We ran CCSD(T)//ωB97X-D3(BJ) on gaseous IrMeCl (name: chloro(methyl)iridium) (remark: not checked against measurements; a ground state's spin is unsure) and found that its adiabatic IE is 8.65 eV, its vertical electron affinity EA_v is 1.86 eV and its vertical photodetachment energy of the anion in its rearranged form is 2.87 eV.